Simulation summary

DFT-r2SCAN predicts that MgCd2MoO6 (space group R3, #146) has a theoretical E_P at the smallest direct gap of 0.19 eV.
PBEsol, for the best-conducting or the mean polarisation predicts that YFe2SiC (space group Cmcm, #63) (wavelength: 633, thickness: 10) has a lowest plasmon energy (best-conducting or mean polarization) of 18.18 eV.